First-principles data

LaCoPt2Al2 (Cccm)
functional: r2SCAN
remark: doubtful: the cell and its end members may not have kept one structure
ΔE_mix vs. P6/mmm LaPt3Al2 and P6/mmm LaCo3Al2: -24.72 meV atom⁻¹